First-principles data

hydroxylated α-cristobalite SiO2(101) (single silanols, 4.9 OH/nm²), reaction O-Sn(OMe)3* + NH3 → O-Sn(NH2)(OMe)2* + MeOH (co-reactant's ligand exchange; following O-H* + Sn(OMe)4 → O-Sn(OMe)3* + MeOH; the grafted Sn is bonded to one O and one OH of the surface), A_cell = 1.63 nm²
functional: r2SCAN+rVV10
saddle-point distance R(Sn···N) of the bond formed in the reaction: 2.09 angstrom
H-O distance at the transition state (a bond that the reaction forms, shorter of two): 1.03 Å
H-O distance at the transition state (a bond that the reaction forms, longer of two): 1.18 Å
TS bond length of the scissile N-H bond: 1.31 angstrom
TS bond length of the scissile O-H bond: 1.55 angstrom
TS bond length of the scissile Sn-O bond: 2.31 angstrom